Calculated properties

crystal, space group, functional, result
Sc2HfNbN4, P2/m, DFT (r2SCAN), N(EF) including spin-orbit coupling 0.32 per eV per atom; E_coh (SOC) 6.86 eV atom⁻¹
MgTaPt2, P4/mmm, DFT (r2SCAN), N(EF) including spin-orbit coupling 0.36 per eV per atom; E_coh (SOC) 5.66 eV atom⁻¹
Th3Pt, No. 63, DFT (r2SCAN), N(EF) including spin-orbit coupling 1.02 per eV per atom
Ag2Au3In, No. 65, DFT (r2SCAN), N(EF) including spin-orbit coupling 0.31 per eV per atom
K2U2TiS6, No. 12, r2SCAN+rVV10, N(EF) including spin-orbit coupling 0.34 per eV per atom
VRhIrPt, No. 47, DFT (r2SCAN), N(EF) including spin-orbit coupling 0.75 per eV per atom; E_coh (SOC) 5.84 eV atom⁻¹
Sr2YAu4Ga3, No. 115, DFT (r2SCAN), N(EF) including spin-orbit coupling 0.45 per eV per atom
TaMoCo6, No. 25, DFT (r2SCAN), N(EF) including spin-orbit coupling 0.54 per eV per atom
Nb3AuZn, No. 198, DFT (r2SCAN), N(EF) including spin-orbit coupling 0.71 per eV per atom
Mg2PtSn, No. 194, DFT (r2SCAN), N(EF) including spin-orbit coupling 0.17 per eV per atom
Ca2EuIrO6, No. 148, DFT (r2SCAN), N(EF) including spin-orbit coupling 0.30 per eV per atom
Nb7W, No. 139, DFT (r2SCAN), N(EF) including spin-orbit coupling 1.22 per eV per atom; E_coh (SOC) 6.51 eV atom⁻¹
Au8In2Sb, No. 2, DFT (r2SCAN), N(EF) including spin-orbit coupling 0.31 per eV per atom
TaW5Mo4, No. 123, DFT (r2SCAN), N(EF) including spin-orbit coupling 0.44 per eV per atom
Hf2RhPd5, No. 55, DFT (r2SCAN), N(EF) including spin-orbit coupling 0.42 per eV per atom
Ag5Au6Ge, Immm, DFT (r2SCAN), N(EF) including spin-orbit coupling 0.31 per eV per atom